DFT results

BiVC₂ (P6₃mc), +1.2% biaxial strain parallel to (0001)
functional: PBE+D3(BJ)
unit cell dimension a: 3.389 angstrom
c: 13.47 angstrom
crystal density: 7.038 g/cc
⟨dNN⟩: 2.023 angstrom
minimum first-shell distance around C: 1.907 angstrom
maximum distance from C to its first-shell neighbors: 1.985 angstrom

rock-salt yttrium antimonide
functional: PBEsol
density of states N(E) averaged over approximately EF ± 0.2 eV: 0.149 states/eV per atom
arithmetic mean of the Voigt and Reuss shear moduli: 37.72 GPa
Young's modulus (Voigt–Reuss–Hill average): 94.93 GPa
elastic stiffness c11: 162.7 GPa
elastic stiffness c12: 16.90 GPa
elastic stiffness c44: 23.47 GPa

ordered AlP₀.₂₅As₀.₇₅ (Cm)
functional: PBE
average distance from the Al site to its 4 nearest neighbors: 2.457 angstrom

GeTa₂C₂Sn (P3m1)
functional: PBE
mean atomic volume: 17.4 Å3/atom